Calculated properties

Q: What does a mean-field microkinetic model on optB88-vdW//rev-vdW-DF2 (worse than guessing on published processes) give for thermal ALD of MoSi2 on Mo/Si-terminated tetragonal MoSi2(110) from MoCl5, then SiH3N(CH3)2 (doses: 10 Pa for 2 s then 100 Pa for 10 s, with 5 s purges) (remark: this model missed its lab check; some by-products' volatility is assumed; saturation is unsure, as dense layers rebuild the surface; no growth of MoSi2, with solid C favoured; that may be false, as this functional puts deposition too far uphill; the amount may depend on the film's assumed reach)?
A: The net Mo growth per cycle at 200 °C is 0.00 atoms/nm², the net Si growth per cycle at 200 °C is 0.00 atoms/nm², the net Mo growth per cycle at 300 °C is 0.00 atoms/nm² and the net Si growth per cycle at 300 °C is 0.0079 atoms/nm².

Q: What does a mean-field microkinetic model on optB88-vdW//rev-vdW-DF2 (worse than guessing on published processes) give for thermal-mode ALD Mo on Mo(111) (precursor: MoOCl4, co-reactant: SiH4) (doses: 10 Pa for 2 s then 100 Pa for 10 s, with 5 s purges) (remark: this model missed its lab check; some by-products' volatility is assumed; no growth of Mo, with solid MoSi2 favoured; that may be false, as this functional puts deposition too far uphill)?
A: The net Mo growth per cycle at 100 °C is 0.00 atoms/nm².